Simulation summary

Q: What does PBE+U give for K2VF5 (space group C2/m)?
A: The net magnetic moment μ is 0.00 μB per atom.

Task: estimate the r2SCAN result for KMnV2O7 (space group P2/c).
Answer: net magnetic moment μ 0.36 μB per atom

Q: What does AM05 give for BaMnSb2 (space group I4/mmm)?
A: The net magnetic moment μ is 0.00 μB per atom.

Task: estimate the PBE result for a nanosheet of CrSBr (-1.2% in-plane uniaxial strain perpendicular to the shortest lattice vector).
Answer: net magnetic moment μ 1.00 μB per atom